N adatom on Rh(111) / rev-vdW-DF2 (remark: this method missed its lab check) / E_form using NH₃ gas and H₂ gas as references: 0.35 eV
amorphous InGaZnO₄ (a-InGaZnO₄), O atom (neighbours Ga at 1.92 Å (which has 5 O), Zn at 1.97 Å (4 O), Zn at 2.06 Å (5 O), In at 2.18 Å (5 O)), undefected host, quenched structure no. 8, broadening width 1 eV, energies corrected to reproduce the experimental peak in ZnO / LAK with a full core hole on r2SCAN geometries (remark: such values missed their lab check; a learned potential made the glass) / oxygen K-edge XAS onset (0.25 Mb cross-section threshold): 532.37 eV / absorption-weighted mean photon energy ⟨E⟩ at the O K edge from 528 to 548 eV: 538.77 eV / oxygen K-edge absorption peak energy (1st of 4 peaks): 534.4 eV / energy position of oxygen K-edge XANES peak 2 of 4: 538.8 eV / O K-edge absorption peak energy (3rd of 4 peaks): 542.3 eV / oxygen K-edge absorption peak energy (4th of 4 peaks): 545.9 eV
gas-phase dissociative electron attachment e⁻ + RhCp(CO)(OH2) → Rh(CO)(OH2)⁻ + Cp / B2GP-PLYP-D3(BJ)//ωB97X-D3(BJ) (remark: not checked against measurements) / thermochemical onset at 0 K: 1.58 eV
lanthanum-doped wurtzite GaN (16.7% of cation sites), (0001)-oriented film at 0% biaxial strain, single Ga₄₀La₈N₄₈ special quasirandom structure / r2SCAN+rVV10 / effective coordination number of Ga: 3.9 / mean interatomic distance from Ga to its bonded neighbors: 1.965 Å / effective coordination number of La: 4.0 / mean interatomic distance from La to its bonded neighbors: 2.347 Å / effective coordination number of N: 3.5 / mean interatomic distance from N to its bonded neighbors: 1.978 Å
ferroelectric orthorhombic zirconia, Ag_Zr / DFT-HSE06 / nearest-neighbor Ag-O distance (charge state -2): 2.09 Å / displacement of Ag from the lattice site in charge state -2: 0.20 Å / nearest-neighbor Ag-O distance (charge state -3): 2.21 Å / displacement of Ag from the lattice site in charge state -3: 0.11 Å
Hf₀.₅Zr₀.₅O₂:Ti (37.5 cat%) in the monoclinic P21/c phase, stress-free, Ti₁₂Hf₁₀Zr₁₀O₆₄ SQS supercell, one configuration / r2SCAN+rVV10 / effective coordination number of O: 3.3 / mean interatomic distance from O to its bonded neighbors: 2.072 Å
the reaction NH* + O* → OH* + N* on Mo/N-terminated β-Mo2N(001) / RPBE//rev-vdW-DF2 (remark: the barrier may be too low, as DFT didn't follow the whole path; a much lower path may exist) / activation energy relative to the separately adsorbed reactants: 1.28 eV
α-cristobalite SiO₂(101) surface with 4.9 single silanols/nm², etch step (*O)3Sn(OH) + HCl(g) → (*O)3SnCl + H2O(g) (HCl replacing OH; Sn in place of the reacting Si atom), 1.63 nm² surface cell / rev-vdW-DF2//r2SCAN+rVV10 (remark: r2SCAN+rVV10 missed its lab check on barriers; a higher saddle may lie on the way; the saddle covers only a later part of the step; the saddle covers only part of the step) / reverse barrier from the adsorbed products: 0.21 eV
one Sb atom on suspended single-layer 1H-MoSe₂ containing one Mo vacancy / rev-vdW-DF2 on r2SCAN+rVV10 geometries (remark: the same calculation in r2SCAN+rVV10 missed its lab check; the top is a crossing of two electronic states) / ETS − E_free atom for penetration through the sheet: -1.76 eV / energy at the through-sheet saddle point with respect to an adatom on the defect-free sheet: -1.41 eV
H-covered Si(100)-(2×1) at 1 ML (one H per dimer atom), reaction Si-H* + Hf(NEt2)4 → Si-Hf(NEt2)3* + HNEt2 (ligand exchange on a hydrogen-ended surface), 1.18 nm² surface cell / ωB97M-V//r2SCAN+rVV10 (remark: not checked against measurements; a lower path may exist) / Ea,overall incl. desorption (largest energy increase from any state to a later one): 0.93 eV
non-crystalline HfF₄, reaction Hf* + 4 F* + Al(CH3)3(g) → Hf vacancy + HfF3(CH3)(g) + AlF(CH3)2(g) at a top Hf atom (originally bonded to 6 F), 1.39 nm² surface cell / ωB97M-V//r2SCAN+rVV10 (remark: r2SCAN+rVV10 missed its lab check on which materials etch; one site of one small amorphous model) / energy change of the overall reaction per etched atom: 3.14 eV
PF₃ adsorbed on the (100) face of CoSi terminated by both cobalt and silicon and already bearing 15.4 silicon adatoms per square nanometer, surface cell area 1.56 nm² / r2SCAN+rVV10//rev-vdW-DF2 (remark: the same calculation in rev-vdW-DF2 missed its lab check on clean surfaces; the layer is metastable; the slab's lower magnetic state isn't used; the clean surface's cell may differ in width; it binds differently on the clean surface) / shift in adsorption energy vs. the clean surface (positive if weaker): 1.90 eV
dissociative attachment of a free electron to TaHCl₂ (gas phase, products TaHCl⁻ and Cl) / r2SCAN-D4//ωB97X-D3(BJ) (remark: not checked against measurements; a ground state's spin is unsure) / thermochemical onset at 0 K: 4.24 eV
gaseous TaCl(NMe2)⁺, triplet, cation of: chloro(dimethylamido)tantalum / B2GP-PLYP-D3(BJ)//ωB97X-D3(BJ) (remark: the singlet is spin-contaminated, so the true gap may differ much; a ground state's spin is unsure) / E(singlet) − E(triplet): 0.07 eV
gallium-doped wurtzite Al₀.₆₇Sc₀.₃₃N (8.33% of cation sites), (0001) film, +3% epitaxial strain, one Al₂₈Sc₁₆Ga₄N₄₈ SQS supercell, single-domain state / DFT (LDA) (remark: the same calculation in r2SCAN+rVV10 missed its lab check) / substrate-clamped piezoelectric constant d33,f in the out-of-plane direction: 34.05 pm/V
h-boron nitride (P6₃/mmc, hexagonal), Ta_B / r2SCAN+rVV10 with HSE06 band edges (remark: a charge may not be stable) / lowest stable defect charge state: -2 e
hydroxylated wz-ZnO(0001) with a bridging OH density of 5.6 nm⁻², after 5.5 nm⁻² of the OH were replaced by F, reaction OH(surface) + HF(g) → F(surface) + H2O(g), 1.08 nm² surface cell / rev-vdW-DF2//r2SCAN+rVV10 (remark: not checked against measurements; the polar slab has an unscreened field) / mean reaction energy between zero coverage and this coverage: -0.32 eV / mean ΔE_rxn from 3.7 nm⁻² up to this coverage: -0.21 eV
cluster of 4 Au atoms on the clean (100) surface of distorted cubic TaN, most stable isomer not lying flat on the surface / DFT-PBEsol (remark: the thin slab's layers came apart, and that gain counts as binding; a soft, vacancy-free slab, unlike the real crystal) / shortest Au-Au distance in the cluster: 2.69 Å / distance to the nearest surface Ta atom: 2.69 Å / net atomic charge summed over the cluster, Bader method: -1.66 e / cluster-projected net spin moment, Hirshfeld scheme: 0.0 Bohr magnetons / metal–support adhesion energy of the whole cluster, with the free cluster held in its adsorbed shape (positive if bound): 6.85 eV
Ga + Xe system (two neutral atoms in free space), lowest of the calculated electronic states / scalar-relativistic r2SCAN / relative energy E_rel of the second-lowest vs. the lowest electronic configuration found at 1 Å: 0.97 eV / relative energy E_rel of the second-lowest vs. the lowest electronic configuration found at 3 Å: 0.81 eV / relative energy E_rel of the second-lowest vs. the lowest electronic configuration found at 3.25 Å: 0.51 eV
TiN(111), with a full layer of O in the places of the next N, and H on one O in three, reaction O-[C5H13O2Si]* + Hf(NMe2)4 → O-Hf(NMe2)3* + [C5H13O2Si]NMe2 (Hf(NMe2)4 = tetrakis(dimethylamido)hafnium) at a full inhibitor layer of trimethoxy(propyl)silane (bound by Si(nPr)(OMe)3 + H* → SiC5H13O2* + CH4O; 1.8 per nm²), 1.62 nm² cell, gas at 10 Pa / transition-state theory on optB88-vdW//r2SCAN+rVV10 (remark: not checked against measurements; from a constrained structure, not a true saddle; other bonds change too; with estimated vibrations) / log10 k_fwd (k_fwd in s⁻¹, adsorbed reactant) at 250 °C: -34.6
regular O site near the interface between amorphous InGaZnO₄ and amorphous SiO₂ on top of it, 5.6 Å into the amorphous SiO2 from interface 1, total charge +1, reaction: O-H → H on another O, sought towards the channel's middle / DFT-r2SCAN (remark: one path at one site in one model; the products have a lower arrangement; only H's modes are counted; not checked against measurements) / ZPE correction to Ea,fwd with ordinary hydrogen (protium): -0.139 eV / ZPE(TS) − ZPE(initial state), D isotope: -0.099 eV / ΔZPE‡_rev (H): -0.132 eV / zero-point energy correction to the reverse barrier for deuterium: -0.093 eV / ΔE_ZPE (reaction, H): -0.007 eV / reaction ZPE change, products minus reactants, with D: -0.005 eV
gas-phase dissociative electron attachment e⁻ + SiCl3(NMe2) → SiCl2(NMe2)⁻ + Cl / CCSD(T)//ωB97X-D3(BJ) (remark: not checked against measurements) / thermochemical onset at 0 K: 2.44 eV
gaseous Ir(C5Me5)(CO)⁻, doublet, anion of: carbonyl(pentamethylcyclopentadienyl)iridium / ωB97X-D3(BJ) / q_Hirshfeld(Ir): -0.11 e / Hirshfeld charge on the pentamethylcyclopentadienyl ligand: -0.49 e / total Hirshfeld charge of the carbon monoxide ligand: -0.40 e / unpaired spin population on iridium from Hirshfeld analysis: 0.66 / Hirshfeld spin population on the pentamethylcyclopentadienyl ligand: 0.18 / Hirshfeld spin density on the CO ligand: 0.17
silicon carbide (P6₃mc, hexagonal), Li_i at the (0001) quadruple Shockley-type stacking fault (4,4), 4H polytype, Zhdanov stacking sequence running towards the silicon face, in the +1 charge state / PBEsol on rescaled r2SCAN geometries (VASP) (remark: not checked against measurements; uncertain by about 0.01 eV from the potential step across the fault) / ΔE_seg (most stable site in or adjacent to the polar fault vs. the side where the guest is lower in energy, < 0 if bound): 0.063 eV